Simulation summary

hybrid DFT (HSE06) gives SrBi2Ta2O9 (space group I4/mmm) a calculated least direct gap of 4.02 eV, a calculated band gap with spin-orbit coupling of 3.05 eV, a density of 8.94 g/cm³ and an energy above competing phases of 29 meV/atom. In experiments on SrBi2Ta2O9 (Cmc21), the band gap is 3.94 eV (photoconductivity) and the density is 8.801 g/cm³ (from XRD lattice parameters).